Simulation summary

## indium gallium phosphide In₃Ga₄P₇ (R3m, rhombohedral)
PBEsol results
Hill shear modulus: 41.30 GPa
modulus of elasticity (Hill average): 104.7 GPa
c11: 134.9 GPa
c12: 45.87 GPa

## intermetallic Sc₂Ag₃ (I4/mmm, tetragonal)
PET-OMat-S (machine-learned potential) results
Hill shear modulus: 30.62 GPa
modulus of elasticity (Hill average): 81.47 GPa
c11: 97.76 GPa
c12: 75.96 GPa
c13: 64.06 GPa
c33: 116.0 GPa

## intermetallic Nb₆ZrV₂Cr₃ (Cmmm, orthorhombic)
MACE-MPA-0 (machine-learned potential) results
Hill shear modulus: 23.77 GPa
modulus of elasticity (Hill average): 68.05 GPa
maximum phonon frequency at Γ (simulation cell): 234.1 cm^-1
ΔE_mix vs. P4/mmm Nb₂VCr and P4/mmm Nb₂ZrCr: 47.04 meV/atom
Poisson's ratio νH in the Hill approximation: 0.431
vL (polycrystal): 5.032 km s⁻¹

## Ta4V4Fe3Co (P4/nbm)
MACE-MPA-0 (machine-learned potential) results
Hill shear modulus: 57.81 GPa
modulus of elasticity (Hill average): 155.7 GPa
c11: 263.4 GPa
c12: 153.6 GPa
c13: 114.1 GPa
c33: 242.9 GPa

## In₂GaAlP₂As₂ (C2, monoclinic)
SevenNet-0 (machine-learned potential) results
Hill shear modulus: 26.61 GPa
modulus of elasticity (Hill average): 69.72 GPa
ΔE_mix vs. Fmm2 Ga₃AlP₂As₂ and Fmm2 In₃AlP₂As₂: 4.477 meV/atom
Poisson's ratio νH in the Hill approximation: 0.310
estimated Vickers hardness (empirical correlation): 4.018 GPa
vL (polycrystal): 4.625 km s⁻¹

## V2MoSi (P42/mmc)
PET-OMat-S (machine-learned potential) results
Hill shear modulus: 112.0 GPa
modulus of elasticity (Hill average): 283.4 GPa
c11: 364.6 GPa
c12: 121.7 GPa
c13: 117.3 GPa
c33: 369.4 GPa

## La₈P₄SeS₂ (C2/m, monoclinic)
PET-OMat-S (machine-learned potential) results
Hill shear modulus: 33.82 GPa
modulus of elasticity (Hill average): 86.20 GPa
maximum phonon frequency at Γ (simulation cell): 267.2 cm^-1
ΔE_mix vs. C2/m La₈P₄S₃ and C2/m La₈P₄Se₃: -0.812 meV/atom
Poisson's ratio νH in the Hill approximation: 0.274
vL (polycrystal): 4.516 km s⁻¹

## SrCo2PAs (I4mm)
MACE-MPA-0 (machine-learned potential) results
Hill shear modulus: 36.68 GPa
modulus of elasticity (Hill average): 96.31 GPa
c11: 157.8 GPa
c12: 53.80 GPa
c13: 63.89 GPa
c33: 104.5 GPa

## mercury vanadium oxide HgVO₃ (P-1, triclinic)
rev-vdW-DF2 results
Hill shear modulus: 16.70 GPa
modulus of elasticity (Hill average): 43.95 GPa
Poisson's ratio νH in the Hill approximation: 0.316

## Pb₃Sn₂S₂Te₃ (Cm, monoclinic)
PET-OMAD-S (machine-learned potential) results
Hill shear modulus: 22.30 GPa
modulus of elasticity (Hill average): 57.68 GPa
Poisson's ratio νH in the Hill approximation: 0.293
vL (polycrystal): 3.209 km s⁻¹
transverse acoustic velocity vT in polycrystalline form: 1.735 km s⁻¹
θD^el: 187.1 K

## Cd2Hg2ZnSe3S2 (Cm)
Stillinger-Weber (force field) results
Hill shear modulus: 28.54 GPa
modulus of elasticity (Hill average): 74.06 GPa
maximum phonon frequency at Γ (simulation cell): 415.2 cm^-1
ΔE_mix vs. Cm Cd₂Hg₂ZnS₅ and Cm Cd₂Hg₂ZnSe₅: 7.089 meV/atom
Poisson's ratio νH in the Hill approximation: 0.298
vL (polycrystal): 3.922 km s⁻¹

## HgZn₇S₇Te (Pm, monoclinic)
PBEsol results
Hill shear modulus: 28.86 GPa
modulus of elasticity (Hill average): 76.17 GPa
Poisson's ratio νH in the Hill approximation: 0.320

## intermetallic NbV₃Rh₄In₂ (Amm2, orthorhombic)
PET-MAD-S 1.6 (machine-learned potential) results
Hill shear modulus: 61.35 GPa
modulus of elasticity (Hill average): 164.8 GPa
maximum phonon frequency at Γ (simulation cell): 289.5 cm^-1
ΔE_mix vs. I4/mmm V₂Rh₂In and I4/mmm Nb₂Rh₂In: 21.98 meV/atom
Poisson's ratio νH in the Hill approximation: 0.344
vL (polycrystal): 5.172 km s⁻¹

## InGaAl₄N₂P₄ (Cm, monoclinic)
MACE-MPA-0 (machine-learned potential) results
Hill shear modulus: 44.66 GPa
modulus of elasticity (Hill average): 116.6 GPa
maximum phonon frequency at Γ (simulation cell): 602.5 cm^-1
ΔE_mix vs. Imm2 InAl₂NP₂ and Imm2 GaAl₂NP₂: -1.496 meV/atom
Poisson's ratio νH in the Hill approximation: 0.306
estimated Vickers hardness (empirical correlation): 6.743 GPa

## intermetallic Mg₃Ir₂Cu (Cmmm, orthorhombic)
PET-MAD-S 1.6 (machine-learned potential) results
Hill shear modulus: 67.58 GPa
modulus of elasticity (Hill average): 170.1 GPa
Poisson's ratio νH in the Hill approximation: 0.258
vL (polycrystal): 4.602 km s⁻¹
transverse acoustic velocity vT in polycrystalline form: 2.627 km s⁻¹
θD^el: 354.6 K

## platinum aluminum indium silicide Pt₆Al₅In₃Si (R3, rhombohedral)
MACE-MPA-0 (machine-learned potential) results
Hill shear modulus: 45.41 GPa
modulus of elasticity (Hill average): 122.6 GPa
maximum phonon frequency at Γ (simulation cell): 300.1 cm^-1
ΔE_mix vs. R-3 Pt₆In₈Si and R-3 Pt₆Al₈Si: 58.42 meV/atom
Poisson's ratio νH in the Hill approximation: 0.350
vL (polycrystal): 4.295 km s⁻¹

## Cu2Au6In (Immm)
PET-MAD-S 1.6 (machine-learned potential) results
Hill shear modulus: 17.46 GPa
modulus of elasticity (Hill average): 49.69 GPa
maximum phonon frequency at Γ (simulation cell): 141.6 cm^-1
Poisson's ratio νH in the Hill approximation: 0.423
vL (polycrystal): 2.901 km s⁻¹
transverse acoustic velocity vT in polycrystalline form: 1.061 km s⁻¹

## bismuth antimonide Bi₅Sb₇ (Cm, monoclinic)
MACE-MPA-0 (machine-learned potential) results
Hill shear modulus: 12.74 GPa
modulus of elasticity (Hill average): 33.87 GPa
Poisson's ratio νH in the Hill approximation: 0.329
vL (polycrystal): 2.561 km s⁻¹
transverse acoustic velocity vT in polycrystalline form: 1.292 km s⁻¹
θD^el: 132.6 K

## intermetallic La₄Pd₄Zn₃Sn (Pm, monoclinic)
PET-MAD-S 1.6 (machine-learned potential) results
Hill shear modulus: 18.43 GPa
modulus of elasticity (Hill average): 50.58 GPa
maximum phonon frequency at Γ (simulation cell): 162.2 cm^-1
ΔE_mix vs. Pnma LaPdZn and Pnma LaPdSn: 18.81 meV/atom
Poisson's ratio νH in the Hill approximation: 0.373
vL (polycrystal): 3.360 km s⁻¹

## NbSiSb (P4/nmm, tetragonal)
MACE-MPA-0 (machine-learned potential) results
Hill shear modulus: 87.66 GPa
modulus of elasticity (Hill average): 224.7 GPa
c11: 280.0 GPa
c12: 128.3 GPa
c13: 125.3 GPa
c33: 232.0 GPa

## CdInSbSe (R3m, rhombohedral)
PET-OMat-S (machine-learned potential) results
Hill shear modulus: 16.70 GPa
modulus of elasticity (Hill average): 43.61 GPa
c11: 64.11 GPa
c12: 25.79 GPa
c13: 21.70 GPa
c33: 69.92 GPa

## SrBa₂NSb (P4/mmm, tetragonal)
PET-OMat-S (machine-learned potential) results
Hill shear modulus: 28.96 GPa
modulus of elasticity (Hill average): 70.14 GPa
c11: 81.01 GPa
c12: 15.61 GPa
c13: 22.11 GPa
c33: 82.46 GPa

## ruthenium thallium fluoride RuTlF₆ (R-3m, rhombohedral)
SevenNet-0 (machine-learned potential) results
Hill shear modulus: 6.52 GPa
modulus of elasticity (Hill average): 17.49 GPa
c11: 34.38 GPa
c12: 18.19 GPa
c13: 10.50 GPa
c33: 24.21 GPa

## intermetallic La₅YNi₄Au₄ (P-1, triclinic)
MACE-MPA-0 (machine-learned potential) results
Hill shear modulus: 18.99 GPa
modulus of elasticity (Hill average): 51.73 GPa
maximum phonon frequency at Γ (simulation cell): 184.9 cm^-1
ΔE_mix vs. C2/m La₃Ni₂Au₂ and C2/m Y₃Ni₂Au₂: 7.446 meV/atom
Poisson's ratio νH in the Hill approximation: 0.362
vL (polycrystal): 3.134 km s⁻¹